{"compound": "hydroxylated α-cristobalite SiO2(101) (single silanols, 4.9 OH/nm²)", "system": "band of the scissor of OH2 bonded to La (one mode per cell) at the reacting site before the step La-O-H* + HfCl4 → La-O-HfCl3* + HCl (earlier: LaCp3 binds at O-H and loses Cp as CpH, then H2O replaces the grafted group's Cp with OH, releasing CpH (twice)), lateral cell size 1.6 nm²", "method": "PBEsol", "remark": "such values missed their lab check in r2SCAN+rVV10; other bonds also changed, which the equation doesn't show", "harmonic frequency [cm⁻¹]": 1585}